Calculated properties

monoclinic hafnia (No. 14), defect pair of a vacancy on the O sublattice and S on the O site (VO–SO), charge +1, spin 1/2, on the O site with 3 Hf at a mean 2.08 Å and the O site with 3 Hf at a mean 2.08 Å, about C1 symmetry, nucleus: Hf with 6 O at 2.03 to 2.28 Å and 1 S at 2.50 Å, 5.95 Å from the atom with the most spin by r²SCAN on HSE06 geometries → net spin on the atom (in its Voronoi cell) 0.027 electrons
SrF$_{2}$ surface with (111) orientation, ligand transfer F* + AlCl(CH3)2 → CH3* + AlFCl(CH3), which hands CH3 to a top Sr atom (originally bonded to 7 F), surface area of 1.29 nm² per cell by transition-state theory on HSE06-D3(BJ)//r²SCAN+rVV10 (remark: r2SCAN+rVV10 missed its lab check on barriers; a higher saddle may lie on the way; the products lie above the transition state) → log10 of the rate constant of crossing the barrier in s⁻¹ (from the adsorbed state, 150 °C) -17.1, log10 of the rate constant of crossing the barrier in s⁻¹ (from the adsorbed state, 250 °C) -11.4, log10 of the rate constant of crossing the barrier in s⁻¹ (from the adsorbed state, 350 °C) -7.6
gaseous ScCp3, name: tris(cyclopentadienyl)scandium by binary-encounter-Bethe (BEB) theory on G0W0 levels//ωB97X-D3(BJ) (remark: not checked against measurements) → electron-impact ionization rate coefficient (Maxwellian electrons, kT = 2 eV) 2.5e-15 m³/s, electron-impact ionization rate coefficient (Maxwellian electrons, kT = 3 eV) 1.4e-14 m³/s, electron-impact ionization rate coefficient (Maxwellian electrons, kT = 5 eV) 7.3e-14 m³/s, electron-impact ionization rate coefficient (Maxwellian electrons, kT = 10 eV) 3.2e-13 m³/s
the reaction Hf(CH3O)(MeCp)2(CH3)* + H* → Hf(CH3O)(MeCp)(CH3)* + MeCpH* on Hf/N-terminated HfN(100), MeCpH: 1-methylcyclopentadiene by optB88-vdW//rev-vdW-DF2 (remark: this method puts whole depositions too far uphill) → reaction energy (each species adsorbed separately) -0.26 eV